First-principles data

At the optB88-vdW//r2SCAN+rVV10 level, the reaction TaCl5 → TaCl4* + Cl* at a full inhibitor layer of aniline (bound by aniline → C6H6N* + ½ H2; 1.9 per nm²) on pristine Ru(0001) (1.57 nm² cell) (remark: not checked against measurements; the inhibitors move aside, over an unknown barrier) shows a ΔE, separated reactants → adsorbed products of -2.74 eV.